| crystal | system | method | remark | min. Hf-O bond distance [Å] | maximum Hf–O bond length [Å] | Hf–Cl bond length to the adsorbate [Å] |
|---|---|---|---|---|---|---|
| pristine (-111) facet of m-HfO2 | surface Hf atom (bonded to 6 O, and to Cl of the adsorbate; 1.3 Å below the adsorbate-free surface's top heavy atom; one of 3 alike) beside the adsorbed product of the step SiCl4 → SiCl3* + Cl*, adsorbed at an areal density of 0.76/nm² | r²SCAN+rVV10 | the product may have lower forms | 2.05 | 2.19 | 2.55 |